r2SCAN gives an additional He atom in a-Ti42Si8N50 (in one cell, at the most stable site, with nearby atoms Ti 2.34, N 2.52, N 2.80 Å away) (remark: a most stable site has a host atom moved to another place, and a lower one may have been missed; a learned potential made the glass) a lowest of the three normal-mode frequencies of helium in a rigid host of 65 cm^-1, a vibrational wavenumber of He in the frozen host (intermediate of three modes) of 208 cm^-1 and a highest of the three normal-mode frequencies of helium in a rigid host of 385 cm^-1.